DFT results

Within HSE06 on r²SCAN geometries, a Ga atom (bonded to 4 O at 1.83 to 1.90 Å) in low-density non-crystalline InGaZnO4 (mass density 4.75 g/cm³) (pristine structure from quench run 8) (remark: such values missed their lab check; a learned potential made the glass) is found to have a ⁷¹Ga quadrupolar coupling constant C_Q of 18.8 MHz.